Computed values

PBE predicts that Ba3CdTa2O9 [#164] (+1.5% (0001) biaxial strain) has a mean electron mass of 0.98 electron masses.